crystal  symmetry  system  functional  remark  E(A-step island) − E(B-step island) [meV]  energy difference between A-step and B-step islands (EA − E_B) per atomic spacing of perimeter [meV]
Rh  Fm-3m  2D triangular Rh clusters (N = 10 atoms) adsorbed on the (111) facet, unreconstructed, one layer high on the crystal's own sites, 6×6 cell, one bounded by A steps (square microfacets) and one by B steps (triangular microfacets)  r2SCAN+rVV10 on rescaled PBEsol geometries  not checked against measurements; run without spin, though the metal is nearly magnetic; includes the corners and the periodic images  569  42.4